Relaxed structures from a DFT study of the gas-phase insertion RuF5 + SiF2 → Ru(SiF3)F4

They can include metastable forms and fragments. Learned potentials proposed many of the starting structures.

A free molecule (7 F, 1 Ru and 1 Si atoms, quartet), relaxed in ωB97X-D3(BJ):
9
pbc="F F F"
Ru -0.843 -0.196 -0.858
F -2.304 0.093 0.209
F -0.818 1.586 -1.304
F 0.641 -0.482 -1.919
F -0.893 -1.985 -0.444
F 1.636 -1.126 0.993
Si 0.811 0.188 0.828
F 0.06 0.552 2.148
F 1.711 1.369 0.348

The reactants' complex (7 F, 1 Ru and 1 Si atoms, quartet), relaxed in ωB97X-D3(BJ):
9
pbc="F F F"
Ru -0.198 -0.025 1.287
F 0.282 1.497 0.356
F -1.817 -0.283 0.478
F -0.735 0.871 2.786
F -0.066 -1.651 2.12
F 0.568 -1.023 -0.57
F 1.952 0.509 -2.085
Si 0.652 -0.383 -2.074
F -0.638 0.487 -2.297
